Formula  Case  Theory  Remark  Energy of the heaped or upright form less the flat-lying form [eV]
Ru_6 on clean GaN(10-10)  unreacted with the surface  rev-vdW-DF2  the same calculation in r2SCAN+rVV10 missed its lab check; a larger cell may hold a lower, longer shape; the flat form isn't level  0.30
supported W cluster of 2 atoms on α-SiO2(101) (cristobalite) with 4.9 single SiOH/nm²  unreacted with the surface  r2SCAN+rVV10  this method missed its lab check; may include a change of the surface itself; rests on an intact structure that is metastable against reacting with the surface  -0.23
In4 cluster on Al(111)  unreacted with the surface  PBEsol  the same calculation in r2SCAN+rVV10 missed its lab check; a larger cell may hold a lower, longer shape  0.53
Ru5 cluster on Pt(111)  unreacted with the surface  PBEsol  the same calculation in r2SCAN+rVV10 missed its lab check  0.24